Calculated properties

Ba2MgPd3Sb4 (space group P-4m2, #115) / r²SCAN+rVV10 / Drude plasma energy ħΩ_p 3.36 eV / v_F,rms 5.70 ×10⁵ m/s / λ × ρ_0 25.7 ×10⁻¹⁶ Ω m² / smallest principal plasma frequency 2.15 eV / ω_p,max 3.83 eV / product of resistivity and electron mean free path along the most favourable axis 20.2 ×10⁻¹⁶ Ω m²
A15 V3Ga / r²SCAN / Drude plasma energy ħΩ_p 2.31 eV / v_F,rms 1.86 ×10⁵ m/s / λ × ρ_0 18.8 ×10⁻¹⁶ Ω m²